Calculated properties

PBE0-D3(BJ)//ωB97X-D3(BJ) run on gas-phase dissociative ionization e⁻ + Hf(NMe2)3(OAc) → Hf(NMe2)2(OAc)⁺ + NMe2 + 2 e⁻ (remark: not checked against measurements) finished: thermochemical threshold energy at 0 K = 8.84 eV
r2SCAN-D4//ωB97X-D3(BJ) run on gas-phase dissociative electron attachment e⁻ + VCp(OH) → VCp + OH⁻ (remark: not checked against measurements) finished: thermochemical threshold energy at 0 K = 3.79 eV